{"formula": "bare Cu(111)", "case": "bis(cyclopentadienyl)dimethylhafnium adsorbed on a full inhibitor layer of acetic acid (bound by AcOH → C2H3O2* + ½ H2; 6.7 per nm²), 1.48 nm² cell", "xc": "r2SCAN+rVV10", "remark": "not checked against measurements", "molecular ΔE_ads (negative for binding) [eV]": -0.46}
{"formula": "amorphous SiO2 with 4.1 OH per nm²", "case": "H2O adsorbed on a full inhibitor layer of butyl(dimethylamino)dimethylsilane (bound by SiMe2(nBu)(NMe2) + H* → SiC6H15* + C2H7N; 2.1 per nm²), 1.45 nm² cell", "xc": "r2SCAN+rVV10", "remark": "this method missed its lab check on layers' densities and losses; one patch of a glass that a learned potential made; the slab has a lower form", "molecular ΔE_ads (negative for binding) [eV]": -0.55}
{"formula": "chlorinated monoclinic HfO2(-111), with 2.3 terminal Cl and 6.9 bridging Cl per nm²", "case": "methoxo(methyl)bis(methylcyclopentadienyl)hafnium adsorbed, 1.31 nm² cell", "xc": "rev-vdW-DF2//r2SCAN+rVV10", "remark": "not checked against measurements; includes the strain of a crowded layer", "molecular ΔE_ads (negative for binding) [eV]": -0.67}
{"formula": "bare Ru(0001)", "case": "tetrakis(dimethylamido)hafnium adsorbed on a full inhibitor layer of pentanenitrile (bound by BuCN → C5H8N* + ½ H2; 2.5 per nm²), 1.57 nm² cell", "xc": "rev-vdW-DF2//r2SCAN+rVV10", "remark": "not checked against measurements", "molecular ΔE_ads (negative for binding) [eV]": -0.68}
{"formula": "bare TiN(100)", "case": "(cyclopentadienyl)indium adsorbed on a full inhibitor layer of butanethiol (bound by BuSH → C4H9S* + ½ H2; 5.6 per nm²), less one molecule per cell,, 1.78 nm² cell", "xc": "rev-vdW-DF2//r2SCAN+rVV10", "remark": "not checked against measurements; its electronic state is in doubt; the reference layer relaxed to a lower form", "molecular ΔE_ads (negative for binding) [eV]": -0.34}
{"formula": "amorphous Si₃N₄ with 4.3×10¹⁴ cm⁻² NH₂ and 4.3×10¹⁴ cm⁻² NH", "case": "H2 adsorbed on a full inhibitor layer of butyltrihydroxysilane (bound by Si(nBu)(OH)3 + NH2* → SiC4H11O3* + NH3; 3.4 per nm²), 1.16 nm² cell", "xc": "HSE06-D3(BJ)//r2SCAN+rVV10", "remark": "r2SCAN+rVV10 missed its lab check on layers' densities and losses; one patch of a glass that a learned potential made; the slab has a lower form", "molecular ΔE_ads (negative for binding) [eV]": -0.05}
{"formula": "amorphous WO3 with 4.1 OH per nm² (a model of tungsten's native oxide)", "case": "tetrakis(dimethylamido)hafnium adsorbed on a full inhibitor layer of 3-hexyne (bound by hexyne + H* → C6H11*; 2.7 per nm²), 1.46 nm² cell", "xc": "r2SCAN+rVV10", "remark": "not checked against measurements; a structure isn't fully relaxed; one patch of a glass that a learned potential made", "molecular ΔE_ads (negative for binding) [eV]": -0.75}
{"formula": "clean W(110)", "case": "HfCl4 adsorbed on a full inhibitor layer of (dimethylamino)dimethyl(3,3,3-trifluoropropyl)silane (bound by SiMe2(C2H4CF3)(NMe2) → SiC6H13NF3* + CH3*; 1.3 per nm²), less one molecule per cell,, 1.48 nm² cell", "xc": "r2SCAN+rVV10", "remark": "not checked against measurements", "molecular ΔE_ads (negative for binding) [eV]": -2.97}
{"formula": "amorphous MoO3 with 4.1 OH per nm² (a model of molybdenum's native oxide), carrying the product of O-H* + Mo(NtBu)2(NMe2)2 → O-Mo(NtBu)2(NMe2)* + HNMe2", "case": "H2 adsorbed, 1.46 nm² cell", "xc": "HSE06-D3(BJ)//r2SCAN+rVV10", "remark": "not checked against measurements; one patch of a glass that a learned potential made", "molecular ΔE_ads (negative for binding) [eV]": -0.12}
{"formula": "clean c-TaN(100), distorted", "case": "tetrakis(dimethylamido)hafnium adsorbed on a full inhibitor layer of bis(dimethylamino)dimethylsilane (bound by SiMe2(NMe2)2 → SiC4H12N* + C2H6N*; 1.3 per nm²), less one molecule per cell,, 1.54 nm² cell", "xc": "optB88-vdW//r2SCAN+rVV10", "remark": "not checked against measurements; its electronic state is in doubt; the ideal slab's distortion is peculiar to this cell", "molecular ΔE_ads (negative for binding) [eV]": -3.37}
{"formula": "bare Mo(110)", "case": "Mo(CO)6 adsorbed on a full inhibitor layer of 1,2,4-triazole (bound by triazole → C2H3N3*; 2.6 per nm²), less one molecule per cell,, 1.54 nm² cell", "xc": "rev-vdW-DF2//r2SCAN+rVV10", "remark": "not checked against measurements; the adsorbed molecule has taken so much charge that it has all but reacted", "molecular ΔE_ads (negative for binding) [eV]": -3.72}
{"formula": "4H-SiC(0001), with one OH on each top Si atom", "case": "(1-ethyl-1,4-cyclohexadiene)(ethylbenzene)ruthenium adsorbed, 0.98 nm² cell", "xc": "optB88-vdW//r2SCAN+rVV10", "remark": "not checked against measurements; crowded by its periodic images; on the hexagonally stacked one of this polytype's two terraces", "molecular ΔE_ads (negative for binding) [eV]": -1.14}
{"formula": "clean Pt(111)", "case": "tricarbonyl(trimethylenemethane)ruthenium adsorbed on a full inhibitor layer of acetic acid (bound by AcOH → C2H3O2* + ½ H2; 7.2 per nm²), 1.67 nm² cell", "xc": "optB88-vdW//r2SCAN+rVV10", "remark": "not checked against measurements", "molecular ΔE_ads (negative for binding) [eV]": -0.44}
{"formula": "wurtzite-type CoO(0001) surface with a bridging OH coverage of 5.7 nm⁻² (model of the native oxide of Co)", "case": "bis(ethylcyclopentadienyl)ruthenium adsorbed on a full inhibitor layer of 3-hexyne (bound by hexyne + H* → C6H11*; 2.8 per nm²), less one molecule per cell,, 1.40 nm² cell", "xc": "rev-vdW-DF2//r2SCAN+rVV10", "remark": "not checked against measurements; this method nearly closes the oxide's gap", "molecular ΔE_ads (negative for binding) [eV]": -0.82}
{"formula": "amorphous Al2O3 with 7.2 OH per nm²", "case": "MoO2Cl2 adsorbed on a full inhibitor layer of butylsilane (bound by SiH3(nBu) + H* → SiC4H11* + H2; 2.7 per nm²), less one molecule per cell,, 1.11 nm² cell", "xc": "optB88-vdW//r2SCAN+rVV10", "remark": "not checked against measurements; one patch of a glass that a learned potential made; the slab has a lower form", "molecular ΔE_ads (negative for binding) [eV]": -0.72}
{"formula": "clean Co(0001)", "case": "(2,4-dimethylpentadienyl)(ethylcyclopentadienyl)ruthenium adsorbed, 0.84 nm² cell", "xc": "optB88-vdW//r2SCAN+rVV10", "remark": "not checked against measurements; a lower, reacted state exists", "molecular ΔE_ads (negative for binding) [eV]": -1.16}
{"formula": "Si(100)-(2×1), with one OH and one H on each dimer, and every OH on the same side of the row", "case": "MoCl5 adsorbed on a full inhibitor layer of (dimethylamino)trimethylsilane (bound by SiMe3(NMe2) + H* → SiC3H9* + C2H7N; 3.4 per nm²), less one molecule per cell,, 1.18 nm² cell", "xc": "optB88-vdW//r2SCAN+rVV10", "remark": "not checked against measurements; an electron may have moved between the precursor and the surface", "molecular ΔE_ads (negative for binding) [eV]": -1.33}
{"formula": "hydroxylated monoclinic ZrO2(-111), with 4.5 bridging OH per nm²", "case": "tetrakis(dimethylamido)zirconium adsorbed on a full inhibitor layer of aniline (bound by aniline + OH* → C6H6N* + H2O; 2.3 per nm²), 1.33 nm² cell", "xc": "ωB97M-V//r2SCAN+rVV10", "remark": "not checked against measurements", "molecular ΔE_ads (negative for binding) [eV]": -1.09}
{"formula": "AlN(0001), with NH2 on three in four of the top Al atoms and NH3 on the rest, carrying the product of N-H* + Ru(acac)2(CO)2 → N-Ru(acac)(CO)2* + Hacac", "case": "H2 adsorbed, 1.00 nm² cell", "xc": "rev-vdW-DF2//r2SCAN+rVV10", "remark": "not checked against measurements; the polar slab has an unscreened field; the precursor's own reaction is doubtful", "molecular ΔE_ads (negative for binding) [eV]": -0.07}
{"formula": "amorphous TiO₂ surface with an OH density of 4.1 nm⁻² and chemisorbed O-MoO₂(acac)* formed when MoO₂(acac)2 reacts at O-H* and releases Hacac", "case": "H2 adsorbed, 1.46 nm² cell", "xc": "ωB97M-V//r2SCAN+rVV10", "remark": "not checked against measurements; one patch of a glass that a learned potential made; the precursor's own reaction is doubtful", "molecular ΔE_ads (negative for binding) [eV]": -0.14}
{"formula": "amorphous InGaZnO4 with 6.9 OH per nm²", "case": "MoOCl4 adsorbed, 1.16 nm² cell", "xc": "HSE06-D3(BJ)//r2SCAN+rVV10", "remark": "not checked against measurements; includes a rearrangement of the surface; one patch of a glass that a learned potential made; the adsorbed molecule has a nearly broken bond; the slab has a lower form", "molecular ΔE_ads (negative for binding) [eV]": -2.76}
{"formula": "amorphous Si2N2O with 1.7 NH2, 3.4 OH and 3.4 NH per nm²", "case": "bis(ethylbenzene)molybdenum adsorbed, 1.18 nm² cell", "xc": "HSE06-D3(BJ)//r2SCAN+rVV10", "remark": "not checked against measurements; one patch of a glass that a learned potential made; the slab has a lower form", "molecular ΔE_ads (negative for binding) [eV]": -1.09}
{"formula": "Si₀.₅Ge₀.₅(100):OH,H with OH on Si and H on Ge in each dimer, alternating sides along the row", "case": "Mo(CO)6 adsorbed, 1.22 nm² cell", "xc": "ωB97M-V//r2SCAN+rVV10", "remark": "not checked against measurements; one random arrangement of the alloy", "molecular ΔE_ads (negative for binding) [eV]": -0.68}
{"formula": "bare NiSi(010) surface, indexed in Pnma with b as the shortest axis", "case": "bis(ethylcyclopentadienyl)ruthenium adsorbed on a full inhibitor layer of butanethiol (bound by BuSH → C4H9S* + H*; 4.4 per nm²), less one molecule per cell,, 1.13 nm² cell", "xc": "optB88-vdW//r2SCAN+rVV10", "remark": "not checked against measurements; a better pose may have been missed; the reference layer relaxed to a lower form; the slab has a lower form", "molecular ΔE_ads (negative for binding) [eV]": -0.85}